DFT results

Within PET-OMAD-S (machine-learned potential), Al3As2Ga3P4 in P3m1 is found to have a bulk elastic modulus of 76 GPa.
Within rVV10, hafnium tin selenide (Hf2SnSe6) in P-3m1 ((0001)-plane biaxial strain: +1.5%, cell clamped out of plane) is found to have a lowest zone-center optical phonon frequency (negative if imaginary) of 16.22 cm^-1.